crystal	space group	case	theory	remark	result
orthorhombic GeSe	-	-1% (100) biaxial strain	rVV10	-	first-shell Ge bond distance (max.) 2.629 Å; lattice strain perpendicular to the (100) planes 0.479 %
Li2MnFeO4	P2	ε_biax = -1.5% in the (001) plane, all other strains zero	GGA-PBEsol	-	calculated band gap Eg 0.00 eV
ordered Mg0.5Zn0.5O	R3m	-	MACE-MPA-0 (machine-learned potential)	-	Voigt–Reuss–Hill shear modulus 45.44 GPa; isotropic Young's modulus in the Voigt–Reuss–Hill (VRH) scheme 121.2 GPa; second-order elastic constant C11 205.4 GPa; second-order elastic constant C12 92.37 GPa; second-order elastic constant C13 73.94 GPa; second-order elastic constant C33 202.7 GPa
CdMnBi2	P4/nmm	-	PW91	not the ground state	density of states N(E) averaged over approximately EF ± 0.2 eV 0.739 states/eV per atom; spin polarization ratio near the Fermi energy -42.28 %; maximum site-projected spin moment 3.380 μ_B